Computed values

According to r2SCAN+rVV10, CsCu2S2 (space group Pnnm) has a volume of 22.2 Å³ per atom. According to GGA-PBEsol, WBe2 (space group Fd-3m) has a volume of 10.3 Å³ per atom.